Computed values

According to HSE06@PBE, a sheet of orthorhombic In<sub>2</sub>NCl (space group Pmn2<sub>1</sub>) (2 layers) has a conduction band minimum below the vacuum level of 4.49 eV. At the PBEsol level, an As<sub>Se</sub> center in orthorhombic ordered SnS<sub>1.5</sub>Se<sub>0.5</sub> (space group Ima2) (1 in 4) (remark: doubtful) shows a net magnetic moment of the simulation cell (spin only) of 0.332 Bohr magnetons and a maximum local spin moment of 0.079 Bohr magnetons.